{"formula": "wurtzite MgTe", "case": "(10-10) surface, film thickness 4.0 Å", "xc": "DFT-LDA", "remark": "doubtful: it includes the strain energy of another functional's geometry", "surface formation energy [J/m2]": 0.34}
{"formula": "Li4Co3OF8", "sg": "Cm, #8", "case": "manganese replacing cobalt (site 2 of 3), sublattice concentration 1/9", "xc": "GGA-PBEsol", "substitutional energy [eV]": -1.48}
{"formula": "Heusler NbRu2Al", "case": "lead replacing aluminum, sublattice concentration 1/8", "xc": "r2SCAN meta-GGA", "cell length a [Å]": 6.189, "mean dopant–neighbour distance over the 8 closest atoms [Å]": 2.750, "relative change in volume per atom [%]": 1.654}
{"formula": "ordered InSe0.5S0.5", "sg": "R3m, #160", "case": "two-dimensional structure, 3L", "xc": "DFT-LDA", "calculated band-gap energy [eV]": 0.72}